SiO2 on Si(001) (model 2), regular Si-Si bond with added H and OH (charge 0; 0.6 Å into the Si from the interface; nearest its centre are Si at 0.7 Å, O at 1.3 Å and O at 1.4 Å) in a stack; PBEsol on HSE06 geometries (remark: atoms' shifts narrowly missed their lab check; one small model of the interface); change in Si 2p binding energy on introducing the defect (initial-state model, single atom, higher in value of 2 kinds of site 4.1 Å from the defect centre): 0.26 eV; defect-induced initial-state ΔEB(O 1s) for one atom at a distance of 4.2 Å from the defect center: 0.05 eV; defect-induced initial-state ΔEB(O 1s) for one atom at a distance of 4.4 Å from the defect center: -0.23 eV; average initial-state Si 2p BE shift due to the defect for the 2 atoms in the lower-valued of 2 groups 4.7 Å from its center: -0.13 eV; change in Si 2p binding energy on introducing the defect (initial-state model, single atom, higher in value of 2 kinds of site 4.7 Å from the defect centre): 0.20 eV; defect-induced initial-state ΔEB(O 1s) for one atom at a distance of 4.8 Å from the defect center: -0.07 eV
SiO2 on the (0001) and (000-1) surfaces of 4H-SiC, C vacancy with 3 N in place of 3 Si beside it (charge -3; 3.8 Å into the 4H-SiC from the interface at the Si face (0001) of 4H-SiC; nearest its centre are N at 0.9 Å, C at 2.0 Å and Si at 2.0 Å) in a stack; PBEsol on HSE06 geometries (remark: atoms' shifts narrowly missed their lab check; one small model of the interface; includes a wider rearrangement of the stack; atoms move off their sites); defect-induced initial-state ΔEB(Si 2p) for one atom at a distance of 4.3 Å from the defect center: -0.69 eV; defect-induced initial-state ΔEB(C 1s) for one atom at a distance of 4.7 Å from the defect center: -1.06 eV; defect-induced initial-state ΔEB(Si 2p) for one atom at a distance of 4.9 Å from the defect center: -0.98 eV; defect-induced initial-state ΔEB(Si 2p) for one atom at a distance of 5.0 Å from the defect center: -1.12 eV; defect-induced initial-state ΔEB(C 1s) for one atom at a distance of 5.0 Å from the defect center: -0.73 eV; defect-induced initial-state ΔEB(Si 2p) for one atom at a distance of 5.1 Å from the defect center: -0.86 eV